DFT results

Q: What does r2SCAN+rVV10 give for MgZr2O5 (Cmcm)?
A: The energy of formation is -3.53 eV/atom.

Task: estimate the PET-OMat-S (machine-learned potential) result for ScCuSnS3 (Ama2).
Answer: energy of formation -0.99 eV/atom

Q: What does HSE06 hybrid DFT give for TiCuAl3 (I4mm)?
A: The energy of formation is -0.22 eV/atom.

Q: What does r2SCAN meta-GGA give for Ge5Sb3 (Pm-3m, cubic)?
A: The energy of formation is 0.28 eV/atom.

Q: What does optB88-vdW give for MoTi3C4 (R-3m, rhombohedral)?
A: The energy of formation is -0.78 eV/atom.

Q: What does AM05 give for CuScBaS3 (Cmcm, orthorhombic) (remark: doubtful: it includes the strain energy of another functional's geometry)?
A: The energy of formation is -1.62 eV/atom.

Q: What does PET-OMAD-S (machine-learned potential) give for MgCd3S2Se2 (R-3m)?
A: The energy of formation is -0.72 eV/atom.

Q: What does DFT-LDA give for Zn2Hg2MgTe5 (R3m, rhombohedral)?
A: The energy of formation is -0.29 eV/atom.